Calculated properties

We ran PBEsol on HSE06 geometries on the Si-vacancy pair (SiB–VN) in cubic BN (charge -1, spin 1/2, about C1 symmetry, nucleus: B with 4 N at 1.55 to 1.57 Å, 2.48 Å from the atom with the most spin) and found that its ¹¹B isotropic HFCC is 12.6 MHz, its ¹¹B anisotropic hyperfine constant b (A∥ = a + 2b) is 1.90 MHz, its e²qQ/h for ¹¹B is -0.13 MHz and its ∫(ρ↑ − ρ↓) dV over the atom's Voronoi cell is 0.016 electrons.